- MnAu2Ga (Fm-3m), Ge at the Ga position, 1/8 substitution: BEEF-vdW (remark: doubtful) total spin magnetic moment of the cell 33.7 μ_B
- Ba2SrTeO6 (R-3), Ag at the Sr position, 1/4 substitution: r²SCAN total spin magnetic moment of the cell 1 μ_B, highest spin magnetic moment among all atomic sites 0.372 μ_B
- PbFCl-type CaHCl (P4/nmm), O substituting for Cl, 1 in 16: r2SCAN+D3(BJ)-ATM total spin magnetic moment of the cell 1 μ_B, highest spin magnetic moment among all atomic sites 0.839 μ_B
- BaMgS2O8 (R-3), neutral Mg vacancy, 48-atom host supercell: DFT-LDA total spin magnetic moment of the cell 2 μ_B, highest spin magnetic moment among all atomic sites 0.126 μ_B
- KNaPdS2 (Cmc21), neutral Pd vacancy, 50-atom cell: AK13 (remark: doubtful: the run may have ended in a false, metastable or unconverged electronic or spin state) total spin magnetic moment of the cell 0.009 μ_B, highest spin magnetic moment among all atomic sites 0.204 μ_B
- zircon-type LuVO4 (I41/amd), Cd substituting for Lu, 1 in 8: GGA-PBEsol total spin magnetic moment of the cell 0.947 μ_B, highest spin magnetic moment among all atomic sites 0.056 μ_B
- La3Y2LuO9 (P3m1), neutral Y vacancy (site 1 of 2), 30-atom host supercell: GGA-PBEsol (remark: doubtful: the moment doesn't fit the electron count, so bands are partly filled on this k-mesh) total spin magnetic moment of the cell 1.262 μ_B, highest spin magnetic moment among all atomic sites 0.421 μ_B
- BeCu2Cl4 (I-42m), neutral native Cu interstitial, 35-atom host supercell: GGA-PBEsol total spin magnetic moment of the cell 0.928 μ_B, highest spin magnetic moment among all atomic sites 0.131 μ_B
- Al2PSb (I-42d), Sn at the Sb position, 1/16 substitution: rev-vdW-DF2 (remark: doubtful: the moment doesn't fit the electron count, so bands are partly filled on this k-mesh) total spin magnetic moment of the cell 0.562 μ_B, highest spin magnetic moment among all atomic sites 0.140 μ_B
- Li2RhO2F (P-3m1), neutral Rh vacancy, 54-atom host supercell: r2SCAN+rVV10 total spin magnetic moment of the cell 3 μ_B, highest spin magnetic moment among all atomic sites 0.261 μ_B
- In3AlP2Sb2 (Fmm2), neutral Sb vacancy, 32-atom host supercell: optB88-vdW (remark: doubtful: the moment doesn't fit the electron count, so bands are partly filled on this k-mesh) total spin magnetic moment of the cell 0.671 μ_B, highest spin magnetic moment among all atomic sites 0.222 μ_B
- LiBaP (P63/mmc), neutral F interstitial defect, 24-atom host supercell: r²SCAN (remark: doubtful: the moment doesn't fit the electron count, so bands are partly filled on this k-mesh) total spin magnetic moment of the cell 0.778 μ_B, highest spin magnetic moment among all atomic sites 0.200 μ_B